amorphous InGaZnO4 of low density (4.75 g/cm³), O atom (bonded to 1 In and 2 Ga; 2.53 Å from the defect) at an O vacancy (charge +2; the missing O was bonded to 2 Ga and 1 Zn; nearest metals Ga at 2.5 Å, Ga at 2.9 Å, Zn at 3.0 Å, Ga at 3.6 Å and In at 3.8 Å) by r2SCAN meta-GGA (remark: such values missed their lab check; a learned potential made the glass) -> quadrupole coupling C_Q of ¹⁷O 5.54 MHz, field-gradient asymmetry η 0.56